HfVO₄ (Cmmm, #65), 1 + 1 superlattice by GGA-PBEsol → mean nearest-neighbour (NN) distance of hafnium for a coordination number of 6 2.072 angstrom
LiBiTiSnO₆ (R3, #146), 1 + 1 superlattice by LDA → directional harmonic mean hole mass ⟨1/m_h*⟩⁻¹ 1.386 m_0
CdCl2, sheet, two layers, parallel, Cl over Cd by HSE → calculated direct band gap 5.175 eV
Co₂AgPd (P-6m2, #187), 4 + 4 superlattice by GGA-PBE → ΔH_f 0.3 eV/atom
Pb₂Sn₂TeSSe₂ (P4/mmm, #123), 1 + 1 superlattice by rev-vdW-DF2 → calculated band gap E_g 0.0 eV
Ba₂SnGeO₆ (P4/mmm, #123), 2 + 2 superlattice by MACE-MPA-0 (machine-learned potential) → ΔH_f -2.3 eV/atom
BiSbSTe2, sheet, two layers, parallel, Te over S by LDA (remark: doubtful) → electron affinity (EA) 5.9 eV
SnGeSeTe (Pm, #6) by r2SCAN+rVV10 → directional harmonic mean hole mass ⟨1/m_h*⟩⁻¹ 0.351 m_0